{"compound": "A15 Mo3Sn", "method": "HSE12s", "DOS near EF (about ±0.2 eV) [states/eV per atom]": 0.440}
{"compound": "tetragonal WNi3Zn2", "space_group": "#123", "method": "r2SCAN+rVV10", "DOS near EF (about ±0.2 eV) [states/eV per atom]": 0.509}